{"compound": "lanthanum copper oxide La2Cu2O5", "space_group": "Pbam", "system": "ion: O, by: vacancy, directions: 1", "method": "r2SCAN+U (on a learned potential's structures, which DFT didn't relax again where its forces were small, with any size correction from that potential's own relaxations)", "remark": "here with no correction for the supercell's size", "migration energy for vacancy-mediated O diffusion along the most favorable pathway [eV]": 0.67}
{"compound": "β-TiLi2O3", "space_group": "C2/c", "system": "ion: O, by: vacancy, directions: 1", "method": "r2SCAN (on a learned potential's structures, which DFT didn't relax again where its forces were small, with any size correction from that potential's own relaxations)", "migration energy for vacancy-mediated O diffusion along the most favorable pathway [eV]": 1.27}
{"compound": "zinc platinum oxide ZnPtO3", "space_group": "R-3", "system": "ion: O, by: vacancy, directions: 1", "method": "r2SCAN (on a learned potential's structures, which DFT didn't relax again where its forces were small, with any size correction from that potential's own relaxations)", "migration energy for vacancy-mediated O diffusion along the most favorable pathway [eV]": 1.65}
{"compound": "TaCa2SbO7", "space_group": "P-4m2", "system": "ion: O, by: vacancy, directions: 1", "method": "r2SCAN (on a learned potential's structures, which DFT didn't relax again where its forces were small, with any size correction from that potential's own relaxations)", "migration energy for vacancy-mediated O diffusion along the most favorable pathway [eV]": 3.47}
{"compound": "alpha-Bi2O3", "space_group": "P21/c", "system": "ion: O, by: vacancy, directions: 1", "method": "PBEsol (on a learned potential's structures, which DFT didn't relax again where its forces were small, with any size correction from that potential's own relaxations)", "remark": "here with no correction for the supercell's size", "migration energy for vacancy-mediated O diffusion along the most favorable pathway [eV]": 0.76}
{"compound": "tin oxide Sn5O8", "space_group": "Pca2_1", "system": "ion: O, by: vacancy, directions: 1", "method": "r2SCAN+rVV10 (on a learned potential's structures, which DFT didn't relax again where its forces were small, with any size correction from that potential's own relaxations)", "remark": "here with no correction for the supercell's size", "migration energy for vacancy-mediated O diffusion along the most favorable pathway [eV]": 0.30}
{"compound": "perovskite TiGdO3", "method": "r2SCAN+U (on a learned potential's structures, which DFT didn't relax again where its forces were small, with any size correction from that potential's own relaxations)", "remark": "here with no correction for the supercell's size", "migration energy for vacancy-mediated O diffusion along the most favorable pathway [eV]": 1.41}